Calculations on a Zn atom (bonded to 5 O; 2.62 Å from the defect) at interstitial H (charge -1; as a hydroxyl; nearest metals Zn at 2.6 Å, Zn at 2.7 Å, In at 2.7 Å, Ga at 3.1 Å and Ga at 3.3 Å) in amorphous form of InGaZnO4 with HSE06 on r²SCAN geometries (remark: such values missed their lab check; a learned potential made the glass; metals trap two of the electrons, and in HSE06 such forms are almost never as stable as charge +1; includes a lasting rearrangement of the glass) yield a ⁶⁷Zn NQCC (C_Q) of 19.6 MHz.